Simulation summary

crystal, system, theory, remark, ΔEV on doping (host-core aligned) [eV], Bloch character retained by the valence band edge [%], In contribution to the valence band maximum [%], "CBM shift upon doping, with host-core alignment [eV]", spectral weight retained by the conduction band edge [%], In character of the CBM [%]
In-doped α-Ga₂O₃ (R-3c) with 6.25% of the Ga sites substituted (2.6×10²¹ cm⁻³), "non-SOC calculation, ordered array of neutral impurities, host at its undoped r2SCAN lattice constants", LAK on r²SCAN geometries, not checked against measurements, -0.011, 97, 2.2, 0.017, 99, 5.6